Computed values

r²SCAN+rVV10 run on a-SiO2 (4.1 OH/nm²), reaction C2H3O2* + H* → AcOH at a full inhibitor layer of acetic acid (bound by AcOH + OH* → C2H3O2* + H2O; 3.4 per nm²), 1.45 nm² cell (remark: one patch of a glass that a learned potential made; the slab has a lower form) finished: bond distance of the new O-Si bond in the final state = 1.79 Å
ωB97X-D3(BJ) run on gaseous Hf(OSiH2OSiH2(cyclo[CHCHCHCHCH]))Cl3 finished: magnitude of the dipole moment = 3.47 D
DD-PBE0 on HSE06 geometries run on α-Al2O3 (R-3c), Si on Al's site, charge 0, spin 1/2, about C3 symmetry, nucleus: O with 1 Si at 1.73 Å and 3 Al at 1.88 to 2.10 Å, 1.73 Å from the atom with the most spin, mean of 3 alike (remark: this charge is never the stable one; the sign means little, as η is near 1) finished: ¹⁷O quadrupolar coupling constant CQ = -3.03 MHz
ωB97X-D3(BJ) run on gaseous SnH2(SiH3)⁻, singlet, anion of: dihydrido(silyl)tin finished: Sn(center)–H(ligand) distance = 1.783 Å, Sn–Si interatomic distance = 2.602 Å, bond angle ∠(H–Sn–H) = 93 deg, angle H-Sn-Si = 92 deg
r2SCAN meta-GGA run on Rh (Fm-3m, no. 225), extrinsic SF on (111) (remark: not checked against measurements) finished: fault energy per unit area = 236 mJ/m², unrelaxed fault energy = 239 mJ/m²
r2SCAN meta-GGA run on amorphous In-Ga-Zn oxide (In:Ga:Zn = 1:3:6), O atom (bonded to 2 Ga and 2 Zn; 2.59 Å from the defect) at an O vacancy holding one H (charge -1; as H on metal; the missing O was bonded to 2 Ga and 2 Zn; nearest metals Ga at 1.3 Å, Zn at 1.8 Å, Zn at 2.0 Å, Zn at 3.1 Å and Ga at 3.6 Å) (remark: not checked against measurements; a learned potential made the glass; metals trap two of the electrons, and in HSE06 such forms are almost never as stable as charge +1; includes a lasting rearrangement of the glass; without the cell's charged background, about 0.2 eV higher per unit of positive charge; with the core hole its sign may differ) finished: ΔEB(O 1s, initial state) with respect to the pristine-film O average = 0.66 eV, initial-state chemical shift of the O 1s XPS binding energy from the same atom's defect-free value = 0.10 eV
scalar-relativistic PBE0 run on two-atom system of uncharged Li and Co in free space, lowest electronic state found, head-on collision, by centre-of-mass energy (remark: not checked against measurements) finished: internuclear separation at closest approach for E = 1 eV = 1.531 Å, internuclear separation at closest approach for E = 3 eV = 1.330 Å, internuclear separation at closest approach for E = 10 eV = 1.052 Å, internuclear separation at closest approach for E = 30 eV = 0.829 Å, internuclear separation at closest approach for E = 100 eV = 0.605 Å, internuclear separation at closest approach for E = 300 eV = 0.4156 Å
ωB97X-D3(BJ) run on gaseous GeH3(NHtBu)⁺, doublet, cation of: (tert-butylamino)germane finished: Hirshfeld atomic charge of Ge = 0.47 e, Hirshfeld net atomic charge of each hydrogen atom bonded only to the central germanium atom = -0.01 e, Hirshfeld charge on the tert-butylamido ligand = 0.56 e, Hirshfeld spin population on the Ge atom = 0.03, Hirshfeld spin population on each terminal H atom bonded to the central Ge = 0, Hirshfeld spin population on the tert-butylamido ligand = 0.93
r2SCAN meta-GGA run on amorphous 1:1:4 indium-gallium-zinc oxide, O atom (bonded to 1 Ga and 3 Zn at 1.90 to 2.08 Å), defect-free, quenched sample 4 (remark: such values missed their lab check; a learned potential made the glass) finished: NQCC C_Q for ¹⁷O = -3.62 MHz, ηQ = 0.36
r²SCAN+rVV10 run on coincidence interface of Si-terminated CoSi2(111) with N-terminated WC-type TaN(0001), matched at 7:12 surface cells, rotated by 10.9°, TaN strained by -2.2% and -2.2% (remark: not checked against measurements; an idealized interface; a lower structure may exist; the clean interface may be only metastable) finished: cleavage energy within the CoSi2, with the interfacial CoSi2 layer remaining attached = 3.58 J m⁻²
r²SCAN+rVV10 run on HCl/AlN(0001) with NH2 and NH3 on the top-layer Al atoms in a 3:1 ratio, coverage 1.00 per nm², reacted: split into Cl (unbound) and H (on N), 1 Cl-H bond opened (remark: not checked against measurements; the slab has an unscreened polarization field; other products may be lower) finished: reactive adsorption energy from the gas (negative if exothermic) = -1.20 eV
ωB97M-V//ωB97X-D3(BJ) run on removal of NH3 from gaseous GeCl4(NH3) to leave GeCl4 (remark: not checked against measurements) finished: bond cleavage energy at 0 K = 0.14 eV
ωB97M-V//ωB97X-D3(BJ) run on gaseous SiH(SMe), name: hydrido(methanethiolato)silicon (remark: not checked against measurements) finished: ionization energy (adiabatic) = 8.52 eV
r²SCAN+rVV10//rev-vdW-DF2 run on breakdown of CCHCC already adsorbed on molybdenum (110) into CHC* and C2* (remark: the same calculation in rev-vdW-DF2 missed its lab check) finished: forward activation barrier from the adsorbed reactant = 0.23 eV
HSE06-D3(BJ)//r²SCAN+rVV10 run on H/Ge(001)-(2×1), H-covered everywhere but the reaction site, reaction SiH2Cl2(g) → SiHCl2* + H* (dissociative adsorption) at the two atoms of one dimer (bare Ge and bare Ge), 2.56 nm² cell (remark: not checked against measurements) finished: adsorption energy before reaction, E(adsorbed) − E(separated) = -0.58 eV, ΔE_rxn from the separated reactants to the product = -1.95 eV
HSE06 ΔSCF on r²SCAN+rVV10 geometries run on 2×1-reconstructed Si(100) slab with both atoms of every dimer singly Cl-terminated, O atom (in O2S; bonded to S, and to Si of the surface) of reacted SO2 (inserted into a surface Si-Si bond), coverage 0.85 per nm² (remark: not checked against measurements; other products may be lower) finished: O 1s XPS chemical shift referenced to the O atom bonded to S in the free SO2 molecule = -2.39 eV
RPBE run on O dangling bond (backed by one Si) near the interface of SiO2 on the polar faces of 4H-SiC, 3.3 Å into the amorphous SiO2 from interface 1, the Si face, (0001), of 4H-SiC against SiO2, total charge 0, reaction: O-H → bare O + H on a nearby anion (remark: one path at one site in one model; not checked against measurements) finished: activation barrier in the forward direction = 2.42 eV
DFT (PBEsol) run on Cu_3/β-Mo2N(001) (bare surface), lowest heaped or upright form finished: shortest Cu-Cu distance in the cluster = 2.28 Å, nearest-neighbor distance to a surface N atom = 1.94 Å, overall charge state of the cluster from Bader charge analysis = 0.14 e, μ_spin(cluster), Hirshfeld = 0.0 μB, adhesion energy from a single-point free-cluster reference at the supported geometry (positive if bound) = 4.32 eV
harmonic transition-state theory on r²SCAN+rVV10//rev-vdW-DF2 run on the reaction O2* → 2 O* on Al/Ir-terminated IrAl(110) (remark: the same calculation in rev-vdW-DF2 missed its lab check on barriers; it probably has a faster way to split; the saddle is mainly another motion than the bond's breaking) finished: log10(kf/s⁻¹) at 200 °C = 11.7, log10(kf/s⁻¹) at 300 °C = 11.8, log10(kf/s⁻¹) at 400 °C = 12.0, lg(k_rev/s⁻¹) at 300 °C, site-normalised, unit coverages = -27.1, common logarithm of the reaction probability per molecule striking the surface from the gas at 300 °C = 0.0
r²SCAN+rVV10 run on crystalline YF3 (Pnma), etch reaction YF3(s) + 3 CH3OH(g) → Y(OCH3)3(g) + 3 HF(g) finished: overall reaction energy per atom removed = 6.59 eV
HSE06//r²SCAN+rVV10 run on Ir_1 on clean GaN(10-10) (remark: the same calculation in r2SCAN+rVV10 missed its lab check on barriers; assumes that the spin changes freely along the path) finished: hopping diffusion barrier E_hop along the lowest-barrier direction = 0.793 eV, hopping diffusion barrier along the second easiest direction = 1.669 eV
harmonic transition-state theory on r²SCAN+rVV10//rev-vdW-DF2 run on the reaction CoCp(CO)* → Co(Cp)* + CO* on Co/Si-terminated CoSi(100) (remark: the same calculation in rev-vdW-DF2 missed its lab check on barriers; the slab's lower magnetic state isn't used) finished: log10(kf/s⁻¹) at 200 °C = 9.5, log10(kf/s⁻¹) at 300 °C = 10.0, log10(kf/s⁻¹) at 400 °C = 10.4, lg(k_rev/s⁻¹) at 300 °C, site-normalised, unit coverages = 3.5
r²SCAN-D4/SMD//B3LYP-D4 run on hydrolytic Si–N scission mediated by aqueous HF in a Si(OH)3-NHSiH3 cluster representing silicon nitride, 3 further explicit waters, etchant at 1 mol/L, associative path (remark: this method missed its lab check) finished: complexation free energy at 25 °C (reactant complex minus separated reactants) = 13.4 kJ/mol, Gibbs free energy of the first transition state (Si-O bond formation) relative to the separated reactants at 25 °C = 43.7 kJ/mol, Gibbs free energy of the intermediate (adduct) relative to the separated reactants at 25 °C = 23.6 kJ/mol, product-complex free energy at 25 °C, referenced to the free reactants = -35.6 kJ/mol
PBE0-D3(BJ)/SMD//B3LYP-D4 run on H3O⁺-promoted acid hydrolysis of the Si-Br bond of the halogen-etched Si model cluster SiH(SiH3)2-Br in water, 3 further explicit waters, etchant at 1 mol/L, associative path (remark: this method missed its lab check; no saddle was found, so a constrained structure stands in for it; probably too high, as the hydronium must stay beside the bond) finished: Gibbs free energy of the first transition state (Si-O bond formation) relative to the separated reactants at 25 °C = 55.7 kJ/mol